Computed values

orthorhombic Ag3Sn, (100)-oriented surface, d_slab = 7.2 Å by r2SCAN+rVV10 (remark: doubtful) -> average DOS within approximately ±0.2 eV of the Fermi level 0.287 states/eV per atom
TaB, (001) film, about 8 Å thick, with W for the outermost Ta by r2SCAN -> average DOS within approximately ±0.2 eV of the Fermi level 0.487 states/eV per atom